{"compound": "Pt2AgS4", "space_group": "I41/amd", "system": "Te substituting for S, 1 in 16", "method": "PET-OMAD-S (machine-learned potential)", "substitutional energy [eV]": 0.59}